Simulation summary

With HSE06, we obtain for N on O's site in InGaZnO4 (P2/m) (Ga and Zn ordered in rows, charge +1, spin 1, on the O site with 2 Ga and 2 Zn at a mean 1.99 Å, about Cs symmetry, nucleus: O with 2 Ga at 1.88 to 1.94 Å and 1 Zn at 2.05 Å, 2.83 Å from the atom with the most spin, mean of 2 alike) (remark: this charge is never the stable one; the sign means little, as η is near 1) a ¹⁷O quadrupolar coupling constant CQ of 3.58 MHz and an electric field gradient asymmetry parameter of 0.90.

With r2SCAN on HSE06 geometries, we obtain for the Ag interstitial (Ag_i) in low quartz (silica) (charge 0, spin 1/2, about C2 symmetry, nucleus: O with 2 Si at 1.61 to 1.71 Å, 2.58 Å from the atom with the most spin, mean of 2 alike) (remark: this charge is never the stable one) a ¹⁷O quadrupolar coupling constant CQ of -4.74 MHz and a site spin magnetisation (Voronoi-cell integration) of 0.144 electrons.

With r2SCAN on HSE06 geometries, we obtain for As incorporated on the O sublattice (As_O) in monoclinic zirconium dioxide (P2_1/c, No. 14) (charge +2, spin 1/2, on the O site with 3 Zr at a mean 2.09 Å, about C1 symmetry, nucleus: O with 4 Zr at 2.05 to 2.34 Å, 2.57 Å from the atom with the most spin) (remark: this charge is never the stable one) a ¹⁷O quadrupolar coupling constant CQ of -1.27 MHz and a site spin magnetisation (Voronoi-cell integration) of 0.027 electrons.

With r2SCAN on HSE06 geometries, we obtain for a complex of F incorporated on the O sublattice and an O vacancy (F_O–V_O) in alpha-aluminum oxide (R-3c, No. 167) (charge 0, spin 1/2, about C1 symmetry, nucleus: O with 4 Al at 1.85 to 2.02 Å, 3.05 Å from the atom with the most spin) a ¹⁷O quadrupolar coupling constant CQ of 2.44 MHz and a site spin magnetisation (Voronoi-cell integration) of 0.038 electrons.

With r2SCAN on HSE06 geometries, we obtain for an O vacancy (V_O) in HZO (Pc, No. 7) (polar orthorhombic phase, Hf and Zr in alternate (001) planes, charge +1, spin 1/2, on the O site with 1 Hf and 2 Zr at a mean 2.11 Å, about C1 symmetry, nucleus: O with 2 Zr at 2.06 to 2.13 Å and 1 Hf at 2.15 Å, 2.13 Å from the atom with the most spin) a ¹⁷O quadrupolar coupling constant CQ of 0.78 MHz and a site spin magnetisation (Voronoi-cell integration) of 0.046 electrons.

Calculations on N incorporated on the O sublattice (N_O) in ferroelectric orthorhombic hafnia (charge +2, spin 1/2, on the O site with 3 Hf at a mean 2.10 Å, about C1 symmetry, nucleus: O with 1 N at 1.39 Å and 3 Hf at 2.21 to 2.42 Å, 1.39 Å from the atom with the most spin) with r2SCAN on HSE06 geometries (remark: the electron may be partly the host's own) yield a ¹⁷O quadrupolar coupling constant CQ of -11.3 MHz and a site spin magnetisation (Voronoi-cell integration) of 0.132 electrons.

Calculations on Co on In's site in bixbyite In2O3 (Ia-3) (charge 0, spin 2, on the In site with 6 O at a mean 2.18 Å, about S6 symmetry, nucleus: O with 4 In at 2.14 to 2.21 Å, 4.52 Å from the atom with the most spin, mean of 6 alike) with r2SCAN on HSE06 geometries yield a ¹⁷O quadrupolar coupling constant CQ of 1.27 MHz and a site spin magnetisation (Voronoi-cell integration) of 0.007 electrons.

Calculations on N on O's site next to N on O's site in beta-Ga2O3 (C2/m) (charge -1, spin 1/2, on the O site with 3 Ga at a mean 1.87 Å and the O site with 3 Ga at a mean 1.87 Å, about C2h symmetry, nucleus: O with 3 Ga at 1.82 to 1.94 Å, 3.07 Å from the atom with the most spin, mean of 4 alike) with r2SCAN on HSE06 geometries (remark: this charge is never the stable one) yield a ¹⁷O quadrupolar coupling constant CQ of 6.45 MHz and a site spin magnetisation (Voronoi-cell integration) of -0.001 electrons.

With r2SCAN on HSE06 geometries, we obtain for a complex of Ga incorporated on the Zn sublattice and a Zn vacancy (Ga_Zn–V_Zn) in wurtzite zinc oxide (charge +1, spin 1, about Cs symmetry, nucleus: O with 3 Zn at 2.00 to 2.01 Å, with the most spin, mean of 2 alike) a ¹⁷O quadrupolar coupling constant CQ of -7.05 MHz and a site spin magnetisation (Voronoi-cell integration) of 0.581 electrons.

Calculations on Al on Ti's site next to a vacancy of O in rutile TiO2 (P42/mnm) (charge 0, spin 1/2, about C1 symmetry, nucleus: O with 3 Ti at 1.86 to 2.00 Å, 2.0 Å from the atom with the most spin) with DD-PBE0 on HSE06 geometries (remark: the sign means little, as η is near 1) yield a ¹⁷O quadrupolar coupling constant CQ of 1.07 MHz.